Simulation summary

With DFT-r2SCAN, we obtain for CaIrB (Pnma) a density of 7.19 g/cm³, an energy above competing phases of 145 meV/atom, a cohesive energy of 5.64 eV/atom and a states at Fermi level of 0.44 per eV per atom.
Calculations on a (3-1-21)-oriented surface of La3Au4 (R-3) with DFT-r2SCAN yield a surface energy of 0.92 J/m2.
Calculations on HfSeS (P3m1) with r2SCAN+D4 yield a shear modulus of 23 GPa and a Young's modulus of 56 GPa.
Calculations on InGaAl2O6 (Cm) with DFT-HSE06 yield a calculated band gap of 4.60 eV.
Calculations on a (01-12)-oriented surface of BaCoO2 (P3121) with the study of adsorption in HSE06 (starting from r2SCAN's structures) yield an adsorption energy of H by HSE06 of -0.22 eV.
Calculations on a (0001)-oriented surface of Hf3O (R-3c) with r2SCAN+rVV10 yield a work function of 4.38 eV.
Calculations on La2SnSb (R-3m) with DFT-r2SCAN yield a density of 6.07 g/cm³, an energy above competing phases of 128 meV/atom, a cohesive energy of 4.52 eV/atom and a states at Fermi level of 0.72 per eV per atom.
With the study of adsorption in HSE06 (starting from r2SCAN's structures), we obtain for a (110)-oriented surface of MgRu2Si (Fm-3m) an adsorption energy of CO by HSE06 of -2.585 eV.
Calculations on cubic perovskite calcium titanium oxide with DFT-r2SCAN (remark: no self-trapped carrier was found) yield an electron self-trapping energy of 0.00 eV and a self-trapping energy of an electron on a metal or metalloid of 0.00 eV.
With r2SCAN+rVV10, we obtain for In7TiAs8S32 (I-4) a shear modulus of 11 GPa and a Young's modulus of 29 GPa.
With r2SCAN+rVV10, we obtain for a (210)-oriented surface of In3GaBi4 (P-43m) a surface energy of 0.45 J/m2.
With DFT-r2SCAN, we obtain for V_Ni× in FeCo4Ni7 (P4/mmm) a change of the net moment by a vacancy of -0.77 μB.
Calculations on Sc2Al (P63/mmc) with r2SCAN+rVV10 yield an energy of formation of -0.38 eV/atom.
Calculations on a (001)-oriented surface of In3AsS2 (Pmma) with DFT-r2SCAN yield a surface energy of 0.48 J/m2.
Calculations on In32BP31 (P-43m) with DFT-HSE06 yield a calculated band gap of 0.00 eV.
With DFT-r2SCAN, we obtain for Sr3Ta4O12 (Im-3) a density of 7.68 g/cm³, an energy above competing phases of 26 meV/atom, a cohesive energy of 6.98 eV/atom and a states at Fermi level of 0.18 per eV per atom.
Calculations on hcp cadmium metal (P63/mmc) with r2SCAN+rVV10 yield a density of 8.72 g/cm³, a cohesive energy of 1.33 eV/atom and a states at Fermi level of 0.224 per eV per atom. Experiment gives it a density of 8.64 g/cm³ (given as specific gravity) and a cohesive energy of 1.16 eV per atom (sublimation energy).
With r2SCAN+rVV10, we obtain for R-116 (C2/m) a volume of 11.5 Å³/atom.
Calculations on a (01-18)-oriented surface of TmBiTe3 (R3m) with r2SCAN+U+rVV10 yield a surface energy of 0.49 J/m2.
Calculations on K2NiF4-type Ba2ZrO4 with r2SCAN+rVV10 yield a density of 6.07 g/cm³, an energy above competing phases of -8 meV/atom and a cohesive energy of 6.55 eV/atom.
Calculations on Ta6O (C2/m) with DFT-r2SCAN yield a bulk modulus of 231 GPa.
With DFT-r2SCAN, we obtain for CaB2O4 (Pbcn) a net moment of 0.00 μB/atom.
With DFT-r2SCAN, we obtain for the (101) surface of Hf3V2Ga6 (Pmmn) a surface energy of 1.77 J/m2.
Calculations on Zr5Ge4 (P21/c) (spin polarisation off) with DFT-r2SCAN yield a volume of 19.3 Å³/atom.